Simulation summary

1. fluorinated (-111) facet of m-HfO<sub>2</sub> (θ_F = 18.3 nm⁻²), surface Hf atom (bonded to 3 O and 4 F, and to P of the adsorbate; 2.1 Å below the adsorbate-free surface's top heavy atom) beside intact adsorbed PH3, adsorbate coverage of 0.76 per nm²: PBEsol ΔSCF on r²SCAN+rVV10 geometries (remark: its lab check passed, but had no case like this; the surface is metastable, as it has a lower form; its calibration, in a metal, may not carry over; a bond of the surface opens; less sure for a transition metal in a compound) core-level Hf 4f7/2 binding energy (from the vacuum level of the adsorbate-free surface, calibrated to one measured line) 24.17 eV